1. Ba4SbO6 (R-3c): HSE06 hybrid DFT bulk elastic modulus 68 GPa
2. AgAlZrSe4 (No. 82): PET-OMAD-S (machine-learned potential) bulk elastic modulus 24 GPa
3. Na2LiGaF6 (No. 225): PET-MAD-S 1.6 (machine-learned potential) bulk elastic modulus 63 GPa
4. C6F4S4 (No. 14): PET-MAD-S 1.6+D3(BJ) (machine-learned potential) bulk elastic modulus 10 GPa
5. Nb3Cu (Cmmm): r2SCAN meta-GGA bulk elastic modulus 170 GPa
6. BaSrCa2Zn4Ge4 (No. 12): PET-MAD-S 1.6 (machine-learned potential) bulk elastic modulus 52 GPa
7. AuBiAs (P213): PET-OMAD-S (machine-learned potential) bulk elastic modulus 83 GPa
8. Lu2Zr2S7 (No. 227), with the lattice vectors of La2Zr2S7: SevenNet-0 (machine-learned potential) bulk elastic modulus 56 GPa